DFT results

Crystal & Symmetry & Case & Theory & Result & observed \\
\hline
monoclinic Ga1 Ir2 Pt4 Th2 & #12 & without spin polarization & r2SCAN & mass density 16.88 g cm⁻³; crystal binding energy relative to isolated atoms 6.72 eV atom⁻¹; DOS at E_F 0.348 per eV per atom & - \\
orthorhombic O1 V1 & #59 & - & r²SCAN+U & mass density 5.55 g cm⁻³; energy relative to competing phases -2 meV per atom & O1 V1 (cubic, defect NaCl type, Fm-3m): density 5.76 g/cm³ \\
cubic Cu3 Ta1 Te4 & #215 & - & r²SCAN+rVV10 & mass density 7.12 g cm⁻³; crystal binding energy relative to isolated atoms 4.14 eV atom⁻¹ & - \\
rhombohedral B2 Ca1 N4 Sr2 & #166 & - & r2SCAN & mass density 3.51 g cm⁻³; energy relative to competing phases -8 meV per atom; crystal binding energy relative to isolated atoms 5.46 eV atom⁻¹ & - \\
Li2SrGe & Pmmn & - & r2SCAN & mass density 3.14 g cm⁻³; energy relative to competing phases -34 meV per atom; crystal binding energy relative to isolated atoms 2.70 eV atom⁻¹; DOS at E_F 0.09 per eV per atom & - \\
orthorhombic Mn1 P1 V1 & #62 & - & r²SCAN+rVV10 & mass density 6.39 g cm⁻³; energy relative to competing phases -44 meV per atom; crystal binding energy relative to isolated atoms 4.76 eV atom⁻¹; DOS at E_F 0.59 per eV per atom & - \\
tetragonal As1 O5 Ta1 & #92 & - & r2SCAN & mass density 5.11 g cm⁻³; energy relative to competing phases 12 meV per atom; crystal binding energy relative to isolated atoms 5.79 eV atom⁻¹ & - \\
Li2ZrN2 & P63mc & - & r2SCAN & mass density 4.25 g cm⁻³; crystal binding energy relative to isolated atoms 4.82 eV atom⁻¹ & - \\
V16N17 & P-6m2 & - & r2SCAN & mass density 6.25 g cm⁻³; energy relative to competing phases 33 meV per atom; crystal binding energy relative to isolated atoms 6.01 eV atom⁻¹; DOS at E_F 0.21 per eV per atom & - \\
GeP2N4 & Pna21 & - & r²SCAN+rVV10 & mass density 3.75 g cm⁻³; energy relative to competing phases -57 meV per atom; crystal binding energy relative to isolated atoms 4.78 eV atom⁻¹ & - \\
monoclinic Al2 In1 O6 Sc1 & #11 & - & r2SCAN & mass density 5.40 g cm⁻³; energy relative to competing phases 36 meV per atom; crystal binding energy relative to isolated atoms 6.10 eV atom⁻¹ & - \\
hexagonal As2 Ir1 La2 & #194 & - & r²SCAN+rVV10 & mass density 8.27 g cm⁻³; energy relative to competing phases 105 meV per atom; crystal binding energy relative to isolated atoms 5.80 eV atom⁻¹; DOS at E_F 0.54 per eV per atom & - \\
tetragonal Bi1 Ga2 Mg3 Pd6 & #139 & - & r2SCAN & mass density 8.83 g cm⁻³; crystal binding energy relative to isolated atoms 3.75 eV atom⁻¹; DOS at E_F 0.419 per eV per atom & - \\
trigonal N1 Ti2 Zn1 & #164 & - & revTPSS & mass density 5.66 g cm⁻³; DOS at E_F 0.68 per eV per atom & - \\
tetragonal Ba1 Cu1 Li1 & #129 & - & r2SCAN & mass density 4.10 g cm⁻³; energy relative to competing phases 90 meV per atom; crystal binding energy relative to isolated atoms 2.44 eV atom⁻¹; DOS at E_F 0.53 per eV per atom & - \\
tetragonal Bi4 Cs1 Ga1 Ta13 & #99 & - & r2SCAN & mass density 12.54 g cm⁻³; energy relative to competing phases 82 meV per atom; crystal binding energy relative to isolated atoms 6.14 eV atom⁻¹; DOS at E_F 0.80 per eV per atom & - \\
BaLaAlTiO6 & P4bm & - & PBEsol & mass density 6.35 g cm⁻³; energy relative to competing phases 27 meV per atom & - \\
calcite-type InBO3 & #167 & - & r2SCAN & mass density 5.50 g cm⁻³; energy relative to competing phases -90 meV per atom; crystal binding energy relative to isolated atoms 5.71 eV atom⁻¹ & - \\
rhombohedral Al1 Co1 O3 & #148 & - & r2SCAN & mass density 5.22 g cm⁻³; energy relative to competing phases 49 meV per atom; crystal binding energy relative to isolated atoms 5.64 eV atom⁻¹ & - \\
TlBO3 & Pnma & - & r²SCAN+rVV10 & mass density 8.15 g cm⁻³; energy relative to competing phases 158 meV per atom; crystal binding energy relative to isolated atoms 5.04 eV atom⁻¹ & - \\
triclinic Cu6 F42 Hf1 Mn1 Sb6 & #2 & - & r2SCAN & mass density 4.44 g cm⁻³; energy relative to competing phases 54 meV per atom; crystal binding energy relative to isolated atoms 3.91 eV atom⁻¹; DOS at E_F 0.30 per eV per atom & - \\
tetragonal Cd1 Ga2 N4 Sn1 & #82 & - & r2SCAN & mass density 6.67 g cm⁻³; energy relative to competing phases 111 meV per atom; crystal binding energy relative to isolated atoms 3.86 eV atom⁻¹ & - \\
Na2W2O7 & Cmce & - & r2SCAN & mass density 5.53 g cm⁻³; energy relative to competing phases -3 meV per atom; crystal binding energy relative to isolated atoms 5.79 eV atom⁻¹ & - \\
tetragonal Ba3 Sn1 Te5 & #140 & - & r²SCAN+rVV10 & mass density 5.66 g cm⁻³; energy relative to competing phases 85 meV per atom; crystal binding energy relative to isolated atoms 3.93 eV atom⁻¹ & - \\